HSE06 ΔSCF run on amorphous HfO2 on an amorphous In3GaZn2O8 substrate, added Al atom (bonded to 5 O at 1.81 to 2.00 Å; 1.3 Å into the amorphous In3GaZn2O8 from the interface) at Al on In's site with added H (charge +1; 0.6 Å into the amorphous In3GaZn2O8 from the interface) in a stack (remark: atoms' shifts narrowly missed their lab check; one small model of the interface) finished: core-level Al 2p binding energy (from the valence band maximum of amorphous In3GaZn2O8, calibrated to one measured line) = 71.58 eV
r2SCAN ΔSCF run on amorphous Al2O3 between W(110) electrodes with 6.2 more O per nm², Al atom (bonded to 4 O at 1.75 to 1.91 Å and 1 F at 1.81 Å; bonded to the added F; 3.0 Å into the amorphous Al2O3 from the electrode's outer plane) at F on O's site (1.8 Å into the amorphous Al2O3 from the electrode's outer plane) in a stack (remark: atoms' shifts narrowly missed their lab check; one small model of the interface; the stack has a lower, rebuilt form; includes a wider rearrangement of the stack; atoms move off their sites; the oxide's binding energies are probably too high) finished: core-level Al 2p binding energy (from the Fermi level, calibrated to one measured line) = 75.01 eV
PBEsol ΔSCF on r2SCAN geometries run on Mo(110)/a-Al2O3/Mo(110), Al atom (bonded to 6 O at 1.85 to 2.09 Å; 3.0 Å into the amorphous Al2O3 from the electrode's outer plane) in a stack (remark: atoms' shifts narrowly missed their lab check; one small model of the interface; the stack has a lower, rebuilt form; the oxide's binding energies are probably too high) finished: core-level Al 2p binding energy (from the Fermi level, calibrated to one measured line) = 74.96 eV
HSE06 ΔSCF run on model 2 of an amorphous SiO2 film on amorphous InGaZnO4, added Al atom (bonded to 4 O at 1.74 to 1.84 Å; 6.5 Å into the amorphous InGaZnO4 from the other interface) at Al on Ga's site with added H (charge +1; 6.3 Å into the amorphous InGaZnO4 from the interface) in a stack (remark: atoms' shifts narrowly missed their lab check; one small model of the interface; includes a wider rearrangement of the stack) finished: core-level Al 2p binding energy (from the valence band maximum of amorphous InGaZnO4, calibrated to one measured line) = 71.33 eV